Computed values

formula	space group	functional	largest local moment [Bohr magnetons]	volume magnetization μ_0M [T]	Fermi-level spin polarization magnitude [%]	FM stabilisation energy against the most favourable competing order [meV per magnetic atom]
Fe2VSe3	Cmcm	r2SCAN	3.26	0.00	0.00	-134